At the DFT (PBEsol) level, YSi2 in P6/mmm shows a lowest optical phonon at the zone centre (negative if imaginary) of 136.8 cm⁻¹.
At the DFT (PBEsol) level, AlGa2P3 in I-4m2 shows a lowest optical phonon at the zone centre (negative if imaginary) of 95.57 cm⁻¹, a mean lattice thermal conductivity at 300 K of 45.11 W/(m K), a lattice thermal conductivity across the c axis at 300 K of 49.26 W/(m K) and a mean lattice thermal conductivity at 300 K with a single isotope of each element of 46.31 W/(m K).